* gas-phase reaction InEt2 → InEt + Et: ωB97M(2)//PBE0-D3(BJ) (remark: not checked against measurements) DH_298 (bond dissociation enthalpy) 95.8 kJ/mol
* gas-phase reaction Zn(NHtBu)2 → Zn(NHtBu) + NHtBu: ωB97M(2)//PBE0-D3(BJ) (remark: not checked against measurements) DH_298 (bond dissociation enthalpy) 340.1 kJ/mol
* gas-phase reaction MoCl2(OH)3 → MoCl2(OH)2 + OH: r2SCAN-D4//PBE0-D3(BJ) (remark: not checked against measurements) DH_298 (bond dissociation enthalpy) 310.9 kJ/mol
* the gas-phase reaction InBr3(SMe2) → InBr3 + Me2S: CCSD(T)//PBE0-D3(BJ) DH_298 (bond dissociation enthalpy) 104.6 kJ/mol
* gas-phase reaction ZnHBr → ZnBr + H: ωB97M-V//PBE0-D3(BJ) DH_298 (bond dissociation enthalpy) 331.8 kJ/mol, ΔrG (298 K, 1 bar) 298 kJ/mol, ΔrG (500 K, 1 bar) 274 kJ/mol, ΔrG (700 K, 1 bar) 250 kJ/mol
* the gas-phase reaction Ge(guan)2 → Ge(guan) + guan, guan: N,N'-diisopropyl-2-dimethylamidoguanidinato: ωB97M(2)//PBE0-D3(BJ) (remark: not checked against measurements) DH_298 (bond dissociation enthalpy) 299.3 kJ/mol
* gas-phase reaction La(dmp)3 → La(dmp)2 + dmp, dmp: 3-dimethylaminopropyl: ωB97M-V//PBE0-D3(BJ) (remark: not checked against measurements; the functionals disagree widely) DH_298 (bond dissociation enthalpy) 337.2 kJ/mol, ΔrG (298 K, 1 bar) 269 kJ/mol, ΔrG (500 K, 1 bar) 221 kJ/mol, ΔrG (700 K, 1 bar) 173 kJ/mol
* gas-phase reaction ScCp2(iPr) → ScCp2 + iPr: r2SCAN-D4//PBE0-D3(BJ) (remark: not checked against measurements) DH_298 (bond dissociation enthalpy) 210.0 kJ/mol
* gas-phase reaction AsMe2(SH) → AsMe2 + SH: CCSD(T)//PBE0-D3(BJ) (remark: not checked against measurements) DH_298 (bond dissociation enthalpy) 266.6 kJ/mol
* the gas-phase reaction LaCp3(C2H4) → LaCp3 + C2H4: PBE0-D3(BJ) (remark: not checked against measurements) DH_298 (bond dissociation enthalpy) 33.8 kJ/mol, reaction entropy at a temperature of 298 K and a pressure of 1 bar 130 J/(mol K)
* gas-phase reaction Sn(SiH3)Cl3 → SnCl3 + SiH3: ωB97M(2)//PBE0-D3(BJ) DH_298 (bond dissociation enthalpy) 274.9 kJ/mol
* gas-phase reaction Ga(dmamp) → Ga + dmamp, dmamp: 1-dimethylamino-2-methyl-2-propoxo: ωB97M(2)//PBE0-D3(BJ) (remark: not checked against measurements) DH_298 (bond dissociation enthalpy) 437.9 kJ/mol
* gas-phase reaction Co(CO)2(NO)(NH3) → Co(CO)(NO)(NH3) + CO: PBE0-D3(BJ) (remark: this method missed its lab check; the functionals disagree widely) DH_298 (bond dissociation enthalpy) 125.2 kJ/mol, reaction entropy at a temperature of 298 K and a pressure of 1 bar 157 J/(mol K)
* the gas-phase reaction Ga(tfac) → Ga + tfac, tfac: trifluoroacetylacetonato: r2SCAN-D4//PBE0-D3(BJ) (remark: not checked against measurements) DH_298 (bond dissociation enthalpy) 426.6 kJ/mol
* gas-phase reaction AlMe2Cl(PH3) → AlMe2Cl + PH3: PBE0-D3(BJ) (remark: this method missed its lab check) DH_298 (bond dissociation enthalpy) 55.7 kJ/mol, reaction entropy at a temperature of 298 K and a pressure of 1 bar 140 J/(mol K)
* gas-phase reaction Ti(OMe)3(OSiMe3) → Ti(OMe)3 + OSiMe3: PBE0-D3(BJ) (remark: not checked against measurements) DH_298 (bond dissociation enthalpy) 453.0 kJ/mol, reaction entropy at a temperature of 298 K and a pressure of 1 bar 211 J/(mol K)
* gas-phase reaction GeMe(OH)3 → GeMe(OH)2 + OH: CCSD(T)//PBE0-D3(BJ) (remark: not checked against measurements) DH_298 (bond dissociation enthalpy) 453.5 kJ/mol
* the gas-phase reaction LaI2 → LaI + I: r2SCAN-D4//PBE0-D3(BJ) (remark: not checked against measurements; a ground state's spin is unsure) DH_298 (bond dissociation enthalpy) 369.1 kJ/mol
* the gas-phase reaction Zn(OMe)2 → Zn(OMe) + OMe: ωB97M(2)//PBE0-D3(BJ) (remark: not checked against measurements) DH_298 (bond dissociation enthalpy) 346.4 kJ/mol
* gas-phase reaction La(nPr)3 → La(nPr)2 + nPr: CCSD(T)//PBE0-D3(BJ) (remark: not checked against measurements) DH_298 (bond dissociation enthalpy) 273.1 kJ/mol
* gas-phase reaction GaMe2(OiPr) → GaMe2 + OiPr: r2SCAN-D4//PBE0-D3(BJ) (remark: not checked against measurements) DH_298 (bond dissociation enthalpy) 383.1 kJ/mol
* gas-phase reaction Rh(allyl)(cod) → Rh(cod) + allyl, cod: 1,5-cyclooctadiene: PBE0-D3(BJ) (remark: not checked against measurements) DH_298 (bond dissociation enthalpy) 301.7 kJ/mol, reaction entropy at a temperature of 298 K and a pressure of 1 bar 194 J/(mol K)
* the gas-phase reaction TaMe5 → TaMe4 + Me: PBE0-D3(BJ) DH_298 (bond dissociation enthalpy) 229.8 kJ/mol, reaction entropy at a temperature of 298 K and a pressure of 1 bar 183 J/(mol K)
* the gas-phase reaction RhCp(CO)(thf) → RhCp(CO) + THF, thf: tetrahydrofuran: PBE0-D3(BJ) (remark: not checked against measurements; a ground state's spin is unsure) DH_298 (bond dissociation enthalpy) 88.7 kJ/mol, reaction entropy at a temperature of 298 K and a pressure of 1 bar 167 J/(mol K)
* gas-phase reaction PEt → P + Et: r2SCAN-D4//PBE0-D3(BJ) DH_298 (bond dissociation enthalpy) 249.4 kJ/mol
* gas-phase reaction WCl5(NMe2) → WCl5 + NMe2: PBE0-D3(BJ) (remark: not checked against measurements; spin-orbit coupling is treated only roughly) DH_298 (bond dissociation enthalpy) 197.2 kJ/mol, reaction entropy at a temperature of 298 K and a pressure of 1 bar 183 J/(mol K)
* gas-phase reaction SnCl4(thf) → SnCl4 + THF, thf: tetrahydrofuran: ωB97M-V//PBE0-D3(BJ) (remark: not checked against measurements) DH_298 (bond dissociation enthalpy) 54.4 kJ/mol, ΔrG (298 K, 1 bar) 7 kJ/mol, ΔrG (500 K, 1 bar) -26 kJ/mol, ΔrG (700 K, 1 bar) -59 kJ/mol
* gas-phase reaction InMe2(NMe2) → InMe2 + NMe2: PBE0-D3(BJ) (remark: not checked against measurements) DH_298 (bond dissociation enthalpy) 249.7 kJ/mol, reaction entropy at a temperature of 298 K and a pressure of 1 bar 191 J/(mol K)
* gas-phase reaction Te(NEtMe)2 → Te(NEtMe) + NEtMe: PBE0-D3(BJ) (remark: not checked against measurements) DH_298 (bond dissociation enthalpy) 162.8 kJ/mol, reaction entropy at a temperature of 298 K and a pressure of 1 bar 212 J/(mol K)
* the gas-phase reaction SiMe2F2 → SiMe2F + F: CCSD(T)//PBE0-D3(BJ) DH_298 (bond dissociation enthalpy) 683.0 kJ/mol
* gas-phase reaction Hf(NH2)(OMe)3 → Hf(OMe)3 + NH2: r2SCAN-D4//PBE0-D3(BJ) (remark: not checked against measurements) DH_298 (bond dissociation enthalpy) 406.7 kJ/mol
* gas-phase reaction WO(OMe)4 → WO(OMe)3 + OMe: ωB97M-V//PBE0-D3(BJ) (remark: not checked against measurements) DH_298 (bond dissociation enthalpy) 354.0 kJ/mol, ΔrG (298 K, 1 bar) 297 kJ/mol, ΔrG (500 K, 1 bar) 259 kJ/mol, ΔrG (700 K, 1 bar) 222 kJ/mol